Calculated properties

r²SCAN on r²SCAN+rVV10 geometries gives the reaction Ta-N + NH3 → Ta-NH2 + H-N of one molecule with one Ta-N bond in glassy Ta3N5 (one typical site: 2.06 Å bond, attacked Ta with 5 N neighbors, leaving N with 4 Ta neighbors, angles to the bond 100°, 112° and 134°) (remark: barely checked against measurements; a learned potential made the glass; other bonds change too; probably about 0.2 eV too low, to judge by coupled cluster on molecules; the search is unsure in glasses with a metal; the attacked bond doesn't fully break) a transition state energy ETS (referenced to the free gas and pristine glass) of 2.60 eV. HSE06 on r²SCAN+rVV10 geometries predicts that layered hexagonal (held flat) Al0.75Sc0.25N with Zr on 6.25% of the cation sites and compensating vacancies on 2.08% of the cation sites (clamped to the wurtzite phase's (0001) plane at -1% biaxial strain, one quasi-random Al32Sc12Zr3N48 cell) (remark: not checked against measurements) has a ΔE relative to the wurtzite film of 253.3 meV per formula unit.